Within DFT-HSE06, NbFeNaSe3 (space group No. 11) is found to have a calculated smallest direct gap of 0.93 eV.

CrMnI4 (space group No. 12) was studied in r2SCAN+U+rVV10, where its first-neighbor distance r(Cr–I) equals 2.76 angstrom and its first-neighbor distance r(Mn–I) equals 2.84 angstrom.

Within DFT-r2SCAN, Zr2LaF11 (space group No. 72) is found to have a number of electrons in occupied 5d states per La atom of 0.8, a centre of gravity of the occupied La 5d states with respect to the top of the valence band of -2.21 eV, a number of electrons in occupied 4f states per La atom of 0.2, a centre of gravity of the occupied La 4f states with respect to the top of the valence band of -1.45 eV, a number of electrons in occupied 4d states per Zr atom of 1.4 and a centre of gravity of the occupied Zr 4d states with respect to the top of the valence band of -2.78 eV.

Within DFT-r2SCAN, Ga5As3S3 (space group Pmm2) is found to have a first-neighbor distance r(Ga–S) of 2.21 angstrom and a first-neighbor distance r(Ga–As) of 2.42 angstrom.

Sn2Rh2Ba (space group No. 139) was studied in DFT-r2SCAN, where its average imaginary part of the interband relative permittivity (800–2500 nm) equals 25.

Au2Pd6Ca (space group No. 136) was studied in DFT-r2SCAN, where its ρ × λ (worst axis) equals 15.0 ×10⁻¹⁶ Ω m².

Within r2SCAN+U, CrIrO4 (space group I41md) is found to have a first-neighbor distance r(Cr–O) of 1.93 angstrom and a first-neighbor distance r(Ir–O) of 1.93 angstrom.

Within r2SCAN+rVV10, C4H13NO6P2Zn (space group No. 2) is found to have a valence band DOS mass of 7.4 m_0, a 300 K effective density of valence-band states NV of 5.1e+20 cm^-3 and a ΔE(VB1–VB2) of 0.20 eV.

Within DFT-r2SCAN, Rb3CaAs2O6 (space group P-3m1) is found to have a mean Rb Bader volume of 25.7 Å^3, a mean Ca Bader volume of 11.9 Å^3, a mean As Bader volume of 21.2 Å^3 and a mean O Bader volume of 16.6 Å^3.

Within DFT-r2SCAN, Y6Ge2C (space group No. 14) is found to have a number of electrons in occupied 4d states per Y atom of 1.9, a normalized first moment of the occupied Y 4d projected density of states about EF of -1.87 eV, a number of electrons in occupied 4s states per Ge atom of 1.4, a normalized first moment of the occupied Ge 4s projected density of states about EF of -8.51 eV, a number of electrons in occupied 4p states per Ge atom of 3.3 and a normalized first moment of the occupied Ge 4p projected density of states about EF of -2.26 eV.

Within DFT-r2SCAN, CoPa2C2 (space group No. 139) is found to have a ΔEf of -0.48 eV per atom.

Within DFT-r2SCAN, NbRhP (space group Pnma) is found to have a B0 of 246 GPa.

Within r2SCAN+rVV10, C12H7N2O7Pr (space group No. 9) is found to have a number of electrons in occupied 2p states per N atom of 3.5, a centre of gravity of the occupied N 2p states with respect to the top of the valence band of -4.33 eV, a number of electrons in occupied 1s states per H atom of 0.5 and a centre of gravity of the occupied H 1s states with respect to the top of the valence band of -6.55 eV.

Within DFT-r2SCAN, BiPtCa4 (space group No. 15) is found to have a DOS at the Fermi level (SOC included) of 0.59 per eV per atom.

Within r2SCAN+U, Ba3UZr2O9 (space group P-3m1) is found to have a first-neighbor distance r(Zr–O) of 2.09 angstrom, a first-neighbor distance r(U–O) of 2.23 angstrom and a first-neighbor distance r(Ba–O) of 2.98 angstrom.

Within r2SCAN+U, VSnMg30O32 (space group No. 123) is found to have an EFG Vzz (Sn) of 0.22 ×10²¹ V/m², an EFG asymmetry parameter η at the Sn site of 0.00, an EFG Vzz (V) of 0.92 ×10²¹ V/m², an EFG asymmetry parameter η at the V site of 0.00, a magnitude of CQ(V) of 1.16 MHz and a highest-frequency V NQR line of 0.248 MHz.

Rh4Ge3As (space group No. 6) was studied in DFT-r2SCAN, where its ε1 at 633 nm equals 14 and its ε″(633 nm) equals 21.

Li2Y2PaSe6 (space group C2/m) was studied in r2SCAN+rVV10 shifted to the HSE06 gap, where its calculated absorption onset relative to the band gap equals 0.09 eV, its direct absorption onset at α = 10 μm⁻¹ equals 4.10 eV, its direct contribution to the absorption coefficient at 589 nm equals 2.8 per μm and its ideal solar conversion efficiency of a 0.5 micron thick PV cell without phonon-assisted absorption equals 20.8 %.

ordered ThSe0.25S0.75 (space group No. 65) was studied in DFT-r2SCAN, where its ΔEf equals -1.96 eV per atom.

Within r2SCAN+rVV10, LiAu3TiTe4 (space group P-43m) is found to have a CBM effective mass of 3.50 m_0.

Within DFT-r2SCAN, Na3Mg2RuO6 (space group C2/m) is found to have a m* of holes at 5° from the a-axis of 1.8 m_0, a hole effective mass at 5 degrees from the direction perpendicular to the ab plane of 7.2 m_0 and a hole effective mass along b of 14 m_0.

Within DFT-r2SCAN, Y5CaS6 (space group No. 12) is found to have a B0 of 93 GPa.

MgGaAlO4 (space group P4122) was studied in DFT-r2SCAN, where its DOS effective mass md* of the conduction band equals 0.35 m_0, its conduction-band effective DOS at room temperature equals 5.3e+18 cm^-3, its energy offset of the second conduction band from the first equals 1.89 eV, its mh* equals 2.9 m_0, its valence band DOS mass equals 7.1 m_0 and its 300 K effective density of valence-band states NV equals 4.8e+20 cm^-3.

Within DFT-r2SCAN, Zn3Cu13 (space group No. 187) is found to have a free-carrier plasma energy without interband screening of 7.73 eV, a lowest unscreened intraband plasma energy over electric-field directions of 7.65 eV, an energy of the lowest plasmon mode of 11.14 eV, a Q_LSP (−ε′/ε″) at 633 nm of 2.2, an αs (opaque sample) of 19 % and a luminous transmittance of a 10 nm thick film of 37 %.